ScNiSi2 (space group Cmcm) by r²SCAN → density of states at the Fermi level 0.36 per eV per atom
CuAuO2 (space group I4122, No. 98) by r²SCAN → density of states at the Fermi level 0.36 per eV per atom
Sr2CaYTe4 (space group P2/m, No. 10) by r2SCAN+rVV10 → density of states at the Fermi level 0.29 per eV per atom
Ni2RhZn (space group I4/mmm, No. 139) by r²SCAN → density of states at the Fermi level 0.60 per eV per atom
ZrAsSe (space group Immm, No. 71) by r²SCAN → density of states at the Fermi level 0.13 per eV per atom
Sc6PtCu2 (space group Immm, No. 71) by r²SCAN → density of states at the Fermi level 0.85 per eV per atom
V4ZnGa3 (space group Pmna, No. 53) by r²SCAN → density of states at the Fermi level 0.51 per eV per atom
Ag14AlSi (space group Amm2, No. 38) by r²SCAN → density of states at the Fermi level 0.27 per eV per atom
Mg4RhPt2Au (space group R-3m, No. 166) by r²SCAN → density of states at the Fermi level 0.46 per eV per atom
Mg2Zn6Ga (space group P-3m1, No. 164) by r²SCAN → density of states at the Fermi level 0.21 per eV per atom
Ba2Zn4InSi3 (space group P-4m2, No. 115) by r²SCAN → density of states at the Fermi level 0.21 per eV per atom
Ni14RhPt (space group Amm2, No. 38) by r²SCAN → density of states at the Fermi level 1.07 per eV per atom